Computed values

At the vdW-DF-cx level, ThBiSb (#129) shows a V/N of 29.9 Å^3/atom. At the r²SCAN, from the Fermi surface level, Lu4Ni2C5 (#25) shows a mean plasma energy ħω_p of 2.79 eV. According to r²SCAN+rVV10, the (0001) surface of Sb3Te2S (P-3m1) has an ionization potential (IP) of 4.55 eV. At the DFT-r2SCAN level, Sr3SbBO3 (P63/mmc) shows a shear modulus of 39 GPa and a Young's modulus E of 95 GPa.